Computed values

formula & symmetry & functional & result \\
\hline
LiYbP$_4$O$_{12}$ & C2/c & r²SCAN & electrons per atom (filled shells, Yb 5d) 1.1; band centre from the valence band top (filled shells, Yb 5d) -3.53 eV; electrons per atom (filled shells, Yb 4f) 13; band centre from the valence band top (filled shells, Yb 4f) -1.16 eV; electrons per atom (filled shells, P 3p) 1.1; band centre from the valence band top (filled shells, P 3p) -5.67 eV \\
Pb2CuUSe5 & Cmc21 & r2SCAN+rVV10 & electrons per atom (filled shells, Pb 6s) 1.9; band centre from the valence band top (filled shells, Pb 6s) -7.59 eV; electrons per atom (filled shells, Pb 6p) 1.6; electrons per atom (filled shells, Cu 3d) 9.7; band centre from the valence band top (filled shells, Cu 3d) -2.00 eV; electrons per atom (filled shells, U 6d) 2.7 \\
Ca2LaSnN & P4/mmm & r²SCAN & electrons per atom (filled shells, La 5d) 2.0; band centre from the Fermi level (filled shells, La 5d) -2.15 eV; electrons per atom (filled shells, La 4f) 0.2; band centre from the Fermi level (filled shells, La 4f) -1.71 eV; electrons per atom (filled shells, Sn 5s) 1.5; band centre from the Fermi level (filled shells, Sn 5s) -6.90 eV \\
Fr$_2$NiH$_6$ & Fm$\bar{3}$m & r²SCAN & electrons per atom (filled shells, Ni 3d) 8.7; band centre from the valence band top (filled shells, Ni 3d) -0.60 eV; electrons per atom (filled shells, H 1s) 1.3; band centre from the valence band top (filled shells, H 1s) -1.10 eV \\